Simulation summary

HfPt2CdSb2 (space group I-42d) by r2SCAN => net moment 0.00 μB/atom
Ge2SiO6 (space group I-42d) by PBE => net moment 0.00 μB/atom
Ra(N3)2 (space group C2/c) by r2SCAN => net moment 0.00 μB/atom
Sc3Pt4Al4 intermetallic (space group Immm) by PBE => net moment 0.00 μB/atom
L12 TiAl3 by PBE => net moment 0.00 μB/atom
rubidium gold iodide RbAuI2 (space group P6222) by PBE => net moment 0.00 μB/atom
lanthanum niobium oxide LaNb3O6 (space group Immm) by r2SCAN+D4 => net moment 0.10 μB/atom
K2Ni(PO4)(OH) (space group P21/m) by r2SCAN => net moment 0.00 μB/atom
glaserite-type Tl2MoO4 (space group P-3m1) by r2SCAN => net moment 0.00 μB/atom
barium platinum hydride Ba2PtH6 (space group I4/mmm) by HSE06 => net moment 0.00 μB/atom
cadmium tantalum oxide CdTa2O6 (space group P42/mnm) by r2SCAN => net moment 0.00 μB/atom
copper manganese telluride CuMnTe2 (space group Pna21) by r2SCAN => net moment 1.00 μB/atom
silver chromium oxide Ag2Cr2O7 (space group P-1) by r2SCAN+U => net moment 0.00 μB/atom
K2BaO2 (space group C2/c) by HSE06 => net moment 0.00 μB/atom
manganese titanium chloride MnTi2Cl6 (space group P-3m1) by r2SCAN+U+rVV10 => net moment 0.00 μB/atom
PbReO4Cl (space group Pmn21) by r2SCAN => net moment 0.00 μB/atom